Calculations on the complex formed by an arsenic-on-nitrogen substitution and a phosphorus-on-nitrogen substitution in wurtzite GaN in P63mc (charge +1, spin 1/2, about C1 symmetry, nucleus: Ga with 3 N at 1.92 to 1.93 Å and 1 As at 2.29 Å, 2.29 Å from the atom with the most spin, the lower in isotropic coupling's size of 2 such) with PBEsol on HSE06 geometries yield a ⁶⁹Ga quadrupole coupling constant of 17.7 MHz and a spin-up minus spin-down electron count in the atom's Voronoi cell of 0.002 electrons.